| compound | case | method | remark | result |
|---|---|---|---|---|
| SiHI* on Co/Si-terminated CoSi(100) | - | rev-vdW-DF2 | a bond is so stretched that an adsorbate may be little more than its pieces | d(Si_ads–Co_surf), shortest 2.32 Å; shortest Si(adsorbate)–Si(surface) bond length 2.54 Å; d(H_ads–Co_surf), shortest 1.55 Å; d(I_ads–Co_surf), shortest 2.57 Å; Si–I bond length in the adsorbate 2.88 Å |
| SiH3 adsorbed on bare Co(0001) | coverage 1.19 per nm², intact | RPBE | - | length of the shortest adsorbate-to-surface Si-Co bond 2.26 Å |
| SiH3SiH* on Co/Si-terminated CoSi2(110) | - | rev-vdW-DF2 | some starts fell apart, so it may be short-lived | d(Si_ads–Co_surf), shortest 2.31 Å; shortest Si(adsorbate)–Si(surface) bond length 2.47 Å; d(H_ads–Co_surf), shortest 1.53 Å; longest Si–H bond in the adsorbed species 1.88 Å; Si–Si bond length in the adsorbate 2.39 Å |